- orthorhombic La₃ScS₆ [Pnnm, #58]: r2SCAN elastic constant (C44) 44.9 GPa, elastic constant (C55) 38.6 GPa, elastic constant (C66) 34.4 GPa
- tetragonal La₂Ni₃Zn₅ [P4̄m2, #115]: r2SCAN interband ε2 (0.5 eV) 106, interband ε2 (0.75 eV) 58, interband ε2 (1 eV) 36, interband ε2 (1.25 eV) 32, interband ε2 (1.5 eV) 26, interband ε2 (2 eV) 18
- monoclinic AcCuUS₅ [C2/c, #15]: r2SCAN+rVV10 mean Bader basin volume (Cu) 13.7 Å³, mean Bader basin volume (Ac) 25.2 Å³, mean Bader basin volume (U) 17.5 Å³, mean Bader basin volume (S) 27.4 Å³
- rhombohedral SrSn₃Br₈ [R3̄m, #166]: r2SCAN+rVV10 calculated least direct gap with spin-orbit coupling 2.59 eV
- cubic VMnFeRu [F4̄3m, #216]: r2SCAN states at the Fermi level 0.93 per eV per atom
- ScAg8Al4 [I4/mmm]: r2SCAN bulk modulus 102 GPa
- NbPd2Zn3 [P4/mmm]: r2SCAN interband ε2 (3 eV) 16, interband ε2 (5 eV) 7.0
- Cs2LiAgSe2 [Ibam]: r2SCAN+rVV10 mean Bader charge (Cs) 0.73 e, mean Bader charge (Li) 0.88 e, mean Bader charge (Ag) 0.22 e, mean Bader charge (Se) -1.28 e
- orthorhombic CsLuMnS₃ [Cmcm, #63]: r2SCAN + SOC magnetic anisotropy constant 0.042 MJ/m³, magnetic anisotropy energy 0.041 meV per magnetic atom
- Y3NiZn2Al3 [P-62m]: r2SCAN nearest neighbours (Ni–Al) 2.60 Å, nearest neighbours (Zn–Al) 2.79 Å, nearest neighbours (Y–Ni) 2.83 Å
- trigonal LiTl₂CrCl₆ [P3̄m1, #164]: r2SCAN+U+rVV10 sizes of spin moments (with spin-orbit coupling, Cr) 2.72 μB
- CsBe2SbBr8 [R-3]: r2SCAN+rVV10 mean electron mass 3.30 electron masses
- monoclinic Mg₆Ga₃Sn [P2₁/c, #14]: r2SCAN energy of formation -0.07 eV per atom
- monoclinic La₂Pt₄Ge₃P [Pm, #6]: r2SCAN states at Fermi level with spin-orbit coupling 0.50 per eV per atom
- trigonal WMo₃Te₄Se₄ [P3m1, #156]: r2SCAN+rVV10 shifted to the HSE06 gap refractive index at 589 nm (across c) 4.98, refractive index at 589 nm (along c) 3.92
- trigonal La₃Pd₉PtB₂ [P3̄m1, #164]: r2SCAN absorption of a small sphere in water (400 to 700 nm) 18 μm²/μm³, absorption of a small sphere in water (700 to 1350 nm) 5.3 μm²/μm³